DFT results

compound, symmetry, theory, remark, result
KSi, P-43n, DFT (r2SCAN), -, r2SCAN gap without the coupling 1.60 eV
monoclinic CrP5O15, Pc, hybrid DFT (HSE06), -, computed least direct gap 1.68 eV
orthorhombic PmBr2Cl, Cmcm, r2SCAN+rVV10, -, hole density of states mass 2.0 m_e; effective density of valence states at 300 K 7.3e+19 per cm³; distance to the next valence band 0.15 eV
hexagonal Y3Mg3PtCuAl, P-6, DFT (r2SCAN), -, bulk modulus 67 GPa
tetragonal YIrPO, P4/nmm, DFT (r2SCAN), -, shear modulus 60.2 GPa; Young's modulus 157 GPa; Poisson ratio 0.30; density 8.73 g/cm³; hydrostatic bulk modulus 124 GPa; universal anisotropy index 1.7
monoclinic In5Ga4Bi2, C2/m, DFT (r2SCAN), -, mean Bader charge (In) 0.21 e; mean Bader charge (Ga) -0.11 e; mean Bader charge (Bi) -0.31 e
tetragonal CdZrWO6, P42nm, r2SCAN shifted to the HSE06 gap, -, refractive index at 589 nm (across c) 2.32; refractive index at 589 nm (along c) 2.31
tetragonal Sc2WNi9, P4/mmm, DFT (r2SCAN), -, wavelength (dip in reflectance) 630 nm; reflectance (dip in reflectance) 61 %
monoclinic LiAcNpO5, C2/c, DFT (r2SCAN), -, formation energy -3.2 eV/atom
tetragonal La2YAlN, P4/mmm, r2SCAN+rVV10, -, shear modulus 50.9 GPa; Young's modulus 125 GPa; Poisson ratio 0.23; density 5.47 g/cm³; hydrostatic bulk modulus 77.0 GPa; universal anisotropy index 0.22
Ti2SiAs3, P-4m2, DFT (r2SCAN), -, permittivity at 633 nm (ε1) 22; permittivity at 633 nm (ε2) 25
Mn3ZnN antiperovskite, -, DFT (r2SCAN), -, states at the Fermi level per eV per atom of its element (Mn 3d) 0.48; states at the Fermi level per eV per atom of its element (Zn 3d) 0.014; states at the Fermi level per eV per atom of its element (N 2p) 0.077
tetragonal V2Rh9Cu, P4/mmm, DFT (r2SCAN), -, "electrons per atom (filled shells, V 3d) 3.7; band centre from the Fermi level (filled shells, V 3d) -2.37 eV; electrons per atom (filled shells, Rh 4d) 8.2; band centre from the Fermi level (filled shells, Rh 4d) -3.02 eV; electrons per atom (filled shells, Cu 3d) 9.7; band centre from the Fermi level (filled shells, Cu 3d) -2.65 eV"
orthorhombic Ag3TaSe2S2, Cmm2, r2SCAN+rVV10, -, elastic constant (C44) 6.2 GPa; elastic constant (C55) 5.5 GPa; elastic constant (C66) 20.8 GPa
rhombohedral Li2ReO3, R-3c, DFT (r2SCAN), -, energy above hull 123 meV/atom; cohesive energy 5.05 eV/atom; density 7.83 g/cm³; formation energy with spin-orbit coupling -1.836 eV/atom
tetragonal VWSn, I4/mmm, DFT (r2SCAN), "metallic, and in good metals electrons carry most of the heat", bulk over shear modulus 1.98; longitudinal sound speed 4.84 km/s; transverse sound speed 2.66 km/s; mean sound speed 2.97 km/s; Debye temperature 337 K; minimum lattice thermal conductivity 0.82 W/(m K)
monoclinic CsMn4O8, C2/m, r2SCAN+U, -, electron density of states mass 2.4 m_e; effective density of conduction states at 300 K 9.2e+19 per cm³; distance to the next conduction band of its spin 0.12 eV; distance to the conduction bottom of the other spin 0.33 eV; hole mass 2.6 m_e; hole density of states mass 3.1 m_e
tetragonal MgRh2Sb, P4/mmm, DFT (r2SCAN), -, reflectance (450 nm) 54 %; reflectance (550 nm) 49 %; reflectance (633 nm) 52 %; reflectance (650 nm) 53 %
tetragonal Mg5Au4Ga4, I4/m, DFT (r2SCAN), -, states at the Fermi level 0.32 per eV per atom
monoclinic AgCuF4, P21/c, DFT (r2SCAN), -, bulk over shear modulus 2.48; longitudinal sound speed 3.86 km/s; transverse sound speed 1.98 km/s; mean sound speed 2.21 km/s; Debye temperature 280 K; minimum lattice thermal conductivity 0.79 W/(m K)
rhombohedral Ti2AgAl3, R-3m, DFT (r2SCAN), -, elastic constant (C11) 225 GPa; elastic constant (C12) 61.6 GPa; elastic constant (C13) 64.8 GPa; elastic constant (C33) 255 GPa; elastic constant (C44) 78.6 GPa; elastic constant (C14) -5.6 GPa
SnWF5, C2/c, r2SCAN+U, -, density 6.23 g/cm³
monoclinic CsBiCr2O8, C2/m, r2SCAN shifted to the HSE06 gap, -, refractive index at long wavelengths 2.04; electronic permittivity 4.15; refractive index at 589 nm 2.16; birefringence at long wavelengths 0.087; birefringence at 589 nm 0.131; Abbe number 10
cubic ZrRu3B, Pm-3m, DFT (r2SCAN), -, plasma frequency 4.61 eV; rms Fermi velocity 5.12 ×10⁵ m/s; resistivity times mean free path 12.7 ×10⁻¹⁶ Ω m²
hexagonal Hf6FeGa2, P-62m, DFT (r2SCAN), -, largest spin moment within a sphere 1.31 μB
orthorhombic Ce2Pd3Ge5, Ibam, DFT (r2SCAN), -, magnetic moment 0.0 μB/atom
tetragonal Ni21Zn2B20, I4/mmm, DFT (r2SCAN), -, wavelength (dip in reflectance) 660 nm; reflectance (dip in reflectance) 43 %
orthorhombic Ba2BiScTi2O9, Cmmm, DFT (r2SCAN), -, mean Bader charge (Ba) 1.57 e; mean Bader charge (Bi) 1.92 e; mean Bader charge (Sc) 2.08 e; mean Bader charge (Ti) 2.33 e; mean Bader charge (O) -1.31 e
monoclinic BiInSeS2, P21/m, r2SCAN+rVV10, -, elastic constant (C11) 62.4 GPa; elastic constant (C12) 22.1 GPa; elastic constant (C13) 19.5 GPa; elastic constant (C22) 86.3 GPa; elastic constant (C23) 22.3 GPa; elastic constant (C33) 65.0 GPa
Rb3KMg2Sn2, Pm, DFT (r2SCAN), -, hole mass (at 6° from [10−1]) 0.75 m_e; hole mass (along b) 1.5 m_e; hole mass (at 7° from [101]) 4.1 m_e
monoclinic SrAcGaS4, P21/m, r2SCAN+rVV10, -, electron density of states mass 0.62 m_e; effective density of conduction states at 300 K 1.2e+19 per cm³; distance to the next conduction band 1.03 eV; hole mass 0.65 m_e; hole density of states mass 1.5 m_e; effective density of valence states at 300 K 4.5e+19 per cm³
monoclinic ThVO4F, C2/m, hybrid DFT (HSE06), -, computed least direct gap 4.85 eV; computed band gap with spin-orbit coupling 4.65 eV; computed least direct gap with spin-orbit coupling 4.85 eV